{"formula": "ordered NdTe0.5Se0.5", "sg": "R3m, rhombohedral", "xc": "r2SCAN+rVV10", "Wulff shape elongation": 1.02, "ECS flatness": 1, "relative area of the most exposed facet family in the Wulff construction [%]": 60, "Wulff-averaged surface energy [J m-2]": 0.89, "formation energy of a 5-nanometer particle [eV/atom]": -1.717, "equilibrium crystal shape (ECS) sphericity Ψ": 0.90}
{"formula": "ThNi2Zn3", "sg": "P6/mmm, hexagonal", "xc": "r2SCAN", "Wulff shape elongation": 1.14, "ECS flatness": 1, "relative area of the most exposed facet family in the Wulff construction [%]": 33, "Wulff-averaged surface energy [J m-2]": 1.486, "formation energy of a 5-nanometer particle [eV/atom]": -0.213, "equilibrium crystal shape (ECS) sphericity Ψ": 0.97}
{"formula": "BaTa4O6", "sg": "P4/mmm, tetragonal", "xc": "r2SCAN", "Wulff shape elongation": 1, "ECS flatness": 1.259, "relative area of the most exposed facet family in the Wulff construction [%]": 37, "Wulff-averaged surface energy [J m-2]": 1.50, "formation energy of a 5-nanometer particle [eV/atom]": -2.502}
{"formula": "YSbO4", "sg": "P-1", "xc": "r2SCAN", "Wulff shape elongation": 1.15, "ECS flatness": 1.11, "relative area of the most exposed facet family in the Wulff construction [%]": 21, "Wulff-averaged surface energy [J m-2]": 1.32, "formation energy of a 5-nanometer particle [eV/atom]": -2.491, "equilibrium crystal shape (ECS) sphericity Ψ": 0.89}
{"formula": "zinc-blende ZnSe", "xc": "r2SCAN+rVV10", "Wulff shape elongation": 1, "ECS flatness": 1, "relative area of the most exposed facet family in the Wulff construction [%]": 98, "Wulff-averaged surface energy [J m-2]": 0.56, "formation energy of a 5-nanometer particle [eV/atom]": -0.725, "equilibrium crystal shape (ECS) sphericity Ψ": 0.91, "experimental value": "surface energy 0.6 J/m² ((110) face, fracture energy, fracture experiments)"}
{"formula": "Lu4TiN5", "sg": "Immm, orthorhombic", "xc": "r2SCAN", "Wulff shape elongation": 1.04, "ECS flatness": 1.005, "Wulff-averaged surface energy [J m-2]": 1.22, "formation energy of a 5-nanometer particle [eV/atom]": -1.833, "equilibrium crystal shape (ECS) sphericity Ψ": 0.81}
{"formula": "SrYNi2P2", "sg": "P6_3/mmc, hexagonal", "xc": "r2SCAN", "Wulff shape elongation": 1.01, "ECS flatness": 1, "relative area of the most exposed facet family in the Wulff construction [%]": 43, "Wulff-averaged surface energy [J m-2]": 1.28, "formation energy of a 5-nanometer particle [eV/atom]": -0.971, "equilibrium crystal shape (ECS) sphericity Ψ": 0.94}
{"formula": "W2C", "sg": "Pbcn, orthorhombic", "xc": "r2SCAN", "Wulff shape elongation": 1.02, "ECS flatness": 1.096, "relative area of the most exposed facet family in the Wulff construction [%]": 36, "Wulff-averaged surface energy [J m-2]": 2.86, "formation energy of a 5-nanometer particle [eV/atom]": 0.275, "equilibrium crystal shape (ECS) sphericity Ψ": 0.95}